r2SCAN+rVV10//rev-vdW-DF2 predicts that Ti(NH3)I2 on N/Ti-terminated TiN(100) (remark: the same calculation in rev-vdW-DF2 missed its lab check) has a formation energy relative to Ti(s), HI(g), NH3(g) and H2(g) of -5.13 eV.
r2SCAN-D4//PBE0-D3(BJ) gives the gas-phase reaction AlEt3 + H2O → AlEt2(OH) + C2H6 (remark: not checked against measurements) a reaction enthalpy ΔHr at T = 298 K of -156.5 kJ mol⁻¹.
a collision-limit estimate on ωB97M(2)//PBE0-D3(BJ) gives the gas-phase reaction WBr → W + Br (remark: not checked against measurements; a ground state's spin is unsure) a log10(k∞,max/s⁻¹) at 200 °C of -25.2, a log10(k∞,max/s⁻¹) at 300 °C of -18.3 and a log10(k∞,max/s⁻¹) at 400 °C of -13.5.
PBEsol + Kubo-Greenwood predicts that randomly distributed substitutional H on N sites in W2N in I41/amd (mean over directions with stationary atoms, defect-to-lattice-site ratio 3.1:100, or 9% of the nitrogen positions) (remark: not checked against measurements) has a ρ0 of 34.4 micro-ohm cm and a ratio of residual resistivity ρ0 to defect content of 11 μΩ cm per % of sites.
ωB97M-V//ωB97X-D3(BJ) predicts that the gas-phase dissociative ionization e⁻ + MgCl(SMe) → Mg(SMe)⁺ + Cl + 2 e⁻ (remark: not checked against measurements) has a thermochemical onset at 0 K of 11.81 eV.
r2SCAN+rVV10 predicts that a rutile cell of 8 TiO2 formula units with 1 Ti replaced with Pb and 2 H inserted interstitially (lowest-energy configuration found, relaxed to zero stress, space group Cm) (remark: not checked against measurements) has a proportion of the valence band edge derived from oxygen states of 0.53, a proportion of the valence band edge derived from lead states of 0.31, a proportion of the valence band edge derived from titanium states of 0.16 and a CBM Ti fraction of 0.96.
DFT-r2SCAN gives Si3Ge (P-4m2) with Al on 1.56% of the Ge sites (1.9×10²⁰ cm⁻³) (ordered alloy, periodic array of neutral dopants, at the undoped r2SCAN lattice) (remark: the same calculation in HSE06 missed its lab check) a spin-orbit-induced change in the Drude effective mass of the dopant-free host with the same number of holes in rigid bands of 13 %.
HSE06 on r2SCAN geometries predicts that an O atom (bonded to 2 In, 1 Ga and 1 Zn; 1.92 Å from the defect) at interstitial H (charge +1; as a hydroxyl; nearest metals Zn at 2.3 Å, Zn at 2.4 Å, In at 2.6 Å, Zn at 2.7 Å and Ga at 2.9 Å) in a-InGaZnO4 at a low density of 4.75 g/cm³ (remark: such values missed their lab check; a learned potential made the glass) has a NQCC C_Q for ¹⁷O of 3.46 MHz.
ωB97M-V//ωB97X-D3(BJ) gives the gas-phase reaction Si(CH3)2(N(CH3)2)2 + Si(O)(OSiH3)2 → Si(CH3)2(N(CH3)2)(OSi(OSiH3)2(N(CH3)2)) (second reactant: a molecular model of a silanone, which is an Si=O; surface modeled: silica) (remark: not checked against measurements) an enthalpy change of the reaction at 298 K of -341.0 kJ mol⁻¹, a Gibbs free energy of the products relative to the reactants at 100 °C and 1 bar of -263.3 kJ mol⁻¹, a Gibbs free energy of the products relative to the reactants at 200 °C and 1 bar of -242.7 kJ mol⁻¹, a Gibbs free energy of the products relative to the reactants at 300 °C and 1 bar of -222.4 kJ mol⁻¹ and a Gibbs free energy of the products relative to the reactants at 400 °C and 1 bar of -202.2 kJ mol⁻¹.
rev-vdW-DF2//r2SCAN+rVV10 gives dicobalt hexacarbonyl tert-butylacetylene adsorbed on hydroxylated monoclinic ZrO2(-111), with 4.5 bridging OH per nm² (coverage 0.75 per nm², reacted: 1 of its O on 1 Zr, 1 of its Co on 1 O, rearranged, and in the adsorbate 1 Co-C bond opened and 1 C-C and 1 Co-C bonds formed, and in the surface 1 Zr-O bond opened) (remark: not checked against measurements; other products may be lower) a ΔE_ads, reactive, from the gas phase (exothermic < 0) of -1.11 eV.
ωB97M-V/C-PCM//B3LYP-D4 gives Si–O scission (cluster: Si(CH3)(OH)2-OSi(OH)3, model for: low-k SiCOH, etchant: aq. HF with H3O⁺) (explicit solvation by 3 extra waters, 1 molar etchant in preassociated form, associative channel) (remark: this method missed its lab check) a reactant-complex free energy at 25 °C, referenced to the free reactants of 15.3 kJ mol⁻¹, a Gibbs free energy of the first transition state (Si-F bond formation and 2 H transfers) relative to the separated reactants at 25 °C of 49.2 kJ mol⁻¹, a G_rel of the 1st intermediate (adduct, T = 25 °C, referenced to separated reactants) of 19.7 kJ mol⁻¹, a relative free energy of the second transition structure (H transfer) at 25 °C, with the sum of the isolated reactants set to zero of 47.0 kJ mol⁻¹, a G_rel of intermediate 2 (adduct, 25 °C, reference: reactants at infinite separation) of 38.4 kJ mol⁻¹ and a ΔG(INT3, adduct) vs. separated reactants at 25 °C of 38.2 kJ mol⁻¹.
RPBE on r2SCAN geometries predicts that a Cu-for-Ni substitution in NiSi in Pnma (remark: not checked against measurements) has a heat of solution of copper (references: bulk Cu and bulk Ni) of 1.31 eV.